Simulation summary

compound & system & theory & remark & depth of the bulk conduction band minimum below the mean vacuum level of the two faces [eV] \\
\hline
free-standing (111) slab of monoclinic (P21/c) ZrO$_{2}$ with 5 cation layers & 1 O_ads (peroxide)/49 Å² on each face & one-shot HSE06 on r²SCAN+rVV10 orbitals and geometries & not checked against measurements; the k-mesh can miss a band edge & 2.87 \\
unsupported 5-cation-layer HfO$_{2}$ (111) slab cleaved from the cubic Fm-3m phase & at +1.5% biaxial strain, bare, held to its symmetry & r²SCAN+rVV10 & not checked against measurements; keeps its phase only while its symmetry is held; the k-mesh can miss a band edge & 2.80 \\